DFT results

* In-Ga-O in the amorphous phase (In:Ga at. ratio 2:1), In atom (bonded to 6 O; 3.82 Å from the defect) at an O vacancy holding two H (charge 0; as two H on metals; the missing O was bonded to 1 In and 2 Ga; nearest metals Ga at 1.9 Å, Ga at 2.0 Å, In at 2.5 Å, In at 3.1 Å and In at 3.3 Å): DFT-r2SCAN (remark: such values missed their lab check, which had only other elements; a learned potential made the glass) ¹¹⁵In NQCC (C_Q) -180 MHz, η (EFG) 0.58
* SiO2-covered Si(001), Si atom (bonded to 3 O at 1.63 to 1.65 Å and 1 B at 2.02 Å; bonded to the added B; 0.3 Å into the Si from the interface) at a Si dangling bond (backed by three Si, a model of the Pb1 centre) with B in place of the Si (charge -1; spin moment 1 μB; 1.0 Å into the Si from the interface) in a stack: PBEsol ΔSCF on HSE06 geometries (remark: atoms' shifts narrowly missed their lab check; one small model of the interface; the frozen core made Si's shifts 12% too large in test molecules) initial-state contribution to the Si 2p core-level shift relative to the same atom without the defect -0.76 eV, final-state (screening) contribution to the Si 2p binding energy shift relative to the same atom in the defect-free structure -0.04 eV